{"formula": "CrAsO4", "sg": "Cmmm", "xc": "r2SCAN+U", "EFG tensor eigenvalue Vzz for Cr [×10²¹ V/m²]": 2.75, "EFG asymmetry parameter η at the Cr site": 0.01, "magnitude of the Cr quadrupole coupling constant [MHz]": 9.99, "highest-frequency Cr NQR line [MHz]": 5.00, "EFG tensor eigenvalue Vzz for As [×10²¹ V/m²]": -7.98, "EFG asymmetry parameter η at the As site": 0.46}
{"formula": "SrZnAsCl", "sg": "R-3m", "xc": "r2SCAN+rVV10", "splitting of the top two valence bands [eV]": 0.00}
{"formula": "C18H15BrF3NO", "sg": "P1", "xc": "r2SCAN+rVV10", "theoretical minimum direct band gap [eV]": 3.71}
{"formula": "Li2PdRh2O6", "sg": "C2/m", "xc": "DFT (r2SCAN)", "conduction-band effective mass [m0]": 2.00}
{"formula": "Sr3ZnRu2O9", "sg": "P-3m1", "xc": "hybrid DFT (HSE06)", "theoretical minimum direct band gap [eV]": 2.67}
{"formula": "SrZnAl", "sg": "Cmce", "xc": "DFT (r2SCAN)", "density of states at the Fermi level [per eV per atom]": 0.64}
{"formula": "TiTaMo4", "sg": "Cmmm", "xc": "DFT (r2SCAN)", "average atomic basin volume of titanium from Bader analysis [Å3]": 10.1, "average atomic basin volume of tantalum from Bader analysis [Å3]": 16.4, "average atomic basin volume of molybdenum from Bader analysis [Å3]": 17.4}
{"formula": "GaSn2Ge", "sg": "I-42d", "xc": "DFT (r2SCAN)", "shear modulus [GPa]": 12.0, "E-modulus [GPa]": 33.2, "Poisson's ratio (μ)": 0.39, "ρ_calc [g cm⁻³]": 5.44, "bulk modulus under hydrostatic loading [GPa]": 48.4, "AU": 1.1}
{"formula": "Rh2In2Ga", "sg": "Immm", "xc": "DFT (r2SCAN)", "worst-axis resistivity scaling figure of merit ρ0 × λ [×10⁻¹⁶ Ω m²]": 18.3}
{"formula": "LiTi2(PO4)3", "sg": "R-3c", "xc": "DFT (r2SCAN)", "E_above_hull [meV per atom]": 0.0, "cohesive energy Ec [eV/atom]": 5.84, "ρ_calc [g cm⁻³]": 2.94}
{"formula": "Li2MnF6", "sg": "P-3m1", "xc": "r2SCAN+U", "Weiss temperature θW [K]": 2.1, "measured": "Li2MnF6 (phase not stated): Curie-Weiss temperature 0 K"}
{"formula": "Sr3SiCl2", "sg": "Immm", "xc": "r2SCAN + spin-orbit coupling", "energy separation of the spin-split valence bands [meV]": 0.00, "valence-band spin-splitting coefficient α [eV Å]": 0.00, "SOC-induced conduction-band spin splitting [meV]": 0.00, "spin-splitting strength α in the conduction band [eV Å]": 0.00}